Simulation summary

Task: estimate the Boltzmann equation in r²SCAN, with Cs's mass set to 23 result for BiSnCs (Imm2, No. 44) (temperature: 300, mass of: Cs, mass: 23.0).
Answer: relative coherence contribution to the lattice thermal conductivity at 300 K (BTE, r2SCAN, one element's mass changed) 15.38 %, four-phonon contribution to the total scattering rate of heat-carrying phonons at 300 K with one element's mass modified (BTE, r2SCAN) 20.8 %, mean free path Λ50 at which the normalized cumulative κ_lat reaches 0.5 (r²SCAN BTE, one element's mass modified, T = 300 K) 16.2 nm, BTE-calculated LTC along the a axis at 300 K using r2SCAN with one element assigned a different mass 0.37 W/mK, κl,b (300 K, BTE, r2SCAN, mass substitution on one element) 0.36 W/mK and c-axis lattice thermal conductivity at 300 K from the Boltzmann transport equation in r2SCAN with the atomic mass of one element altered 0.35 W/mK

Q: What does Boltzmann equation in r²SCAN, with Al's mass set to 10.8 give for AlC₂P (I4̄2d, No. 122) (temperature: 300, grain: 20, mass of: Al, mass: 10.8)?
A: The relative coherence contribution to the lattice thermal conductivity at 300 K (BTE, r2SCAN, one element's mass changed) is 0.21 %, the four-phonon contribution to the total scattering rate of heat-carrying phonons at 300 K with one element's mass modified (BTE, r2SCAN) is 1.4 %, the mean free path Λ50 at which the normalized cumulative κ_lat reaches 0.5 (r²SCAN BTE, one element's mass modified, T = 300 K) is 318.4 nm, the BTE-calculated LTC along the a axis at 300 K using r2SCAN with one element assigned a different mass is 279.77 W/mK, the κl,b (300 K, BTE, r2SCAN, mass substitution on one element) is 279.77 W/mK and the c-axis lattice thermal conductivity at 300 K from the Boltzmann transport equation in r2SCAN with the atomic mass of one element altered is 306.81 W/mK.